compound & case & theory & remark & d$_{TS}$(H–S) of the bond formed in the reaction [Å] & d$_{TS}$(H–Ta) of the bond formed in the reaction [Å] & H-H distance at the transition state, for a bond that the reaction breaks [Å] & d$_{TS}$(S–Ta) of the bond cleaved in the reaction [Å] & lower bound on the imaginary frequency of the transition state [1/cm] & ZPE correction to E$_{TS}$ (reference: separated reactants) [eV] \\
\hline
amorphous Ta$_2$O$_5$ with 4.7×10¹⁴ OH/cm² & reaction C4H9S* + H2 → BuSH + H* at a full inhibitor layer of butanethiol (bound by BuSH + OH* → C4H9S* + H2O; 3.1 per nm²), in-plane cell area 1.27 nm² & r²SCAN+rVV10 & one patch of a glass that a learned potential made; the slab has a lower form & 1.53 & 1.90 & 1.18 & 2.65 & 642 & 0.08 \\